Simulation summary

[a learned potential] Sc4CS3 in P2/c: energy difference E(lowest other structure found) − E(crystal) with both relaxed by an ML potential instead of DFT = -11 meV/atom
[a learned potential] AlNbTi4 in P3m1: energy difference E(lowest other structure found) − E(crystal) with both relaxed by an ML potential instead of DFT = -55 meV/atom